Simulation summary

We ran GGA-PBE on the rhenium manganese indium carbide Re$_3$Mn$_3$In$_2$C$_2$ in P$\bar{4}$m2 (remark: not the ground state; doubtful: it includes the strain energy of another functional's geometry) and found that its formation energy is 0.22 eV/atom.
We ran PET-OMat-S (machine-learned potential) on NiPtCu$_6$ intermetallic in Fm$\bar{3}$m and found that its volume is 12.2 Å³/atom.
We ran GGA-PBEsol on the lead tin titanium oxide Pb$_2$SnTiO$_6$ in P4/mmm (at 4 GPa) and found that its hole mass (harmonic mean over directions) is 0.454 m_e.
When the lead manganese selenide PbMnSe$_2$ in I4$_1$/amd (on the lattice of CaMnSe2) is calculated with r2SCAN+rVV10, the largest spin moment on one atom is 4.363 μB.